DFT results

At the r²SCAN on HSE06 geometries level, a defect pair of an oxygen vacancy defect and oxygen-site nitrogen in rock-salt MgO (charge +2, spin 1/2, about C2 symmetry, nucleus: Mg with 5 O at 2.03 to 2.11 Å and 1 N at 2.19 Å, 2.19 Å from the atom with the most spin, mean of 2 alike) shows a ²⁵Mg NQCC of 2.48 MHz and an atomic spin population (Voronoi partitioning) of 0.035 electrons.